DFT results

Q: What does MACE-MPA-0+D3(BJ) (machine-learned potential) give for BiSbAlS₄Br (Cm) (remark: without LO-TO splitting)?
A: The highest zone-center phonon frequency is 358 cm⁻¹.

Task: estimate the MACE-MPA-0 (machine-learned potential) result for cubic BaSi₂ (-2% biaxial strain parallel to (111)).
Answer: energy relative to the unstrained cell 7.386 meV/atom and mean in-plane stress, positive in tension -2.398 GPa

Task: estimate the RPA@r2SCAN result for ordered Ta₀.₅Nb₀.₅ (Fd3̄m).
Answer: formation energy -0.01 eV per atom

Q: What does PBEsol give for BiSeO (I4/mmm)?
A: The bulk modulus is 77 GPa.